Calculated properties

With LDA, we obtain for InGaN2 (P3m1) (at 6 GPa) a mean atomic volume of 13 A^3/atom. Calculations on rhombohedral BiAlO3 (R3c) with PBE+D3(BJ) yield a mean atomic volume of 11 A^3/atom.